DFT results

Compound  Symmetry  Theory  Maximum first-shell Pd–neighbour separation r_max [angstrom]
PtPdSi2  Pmc21  PBE  2.940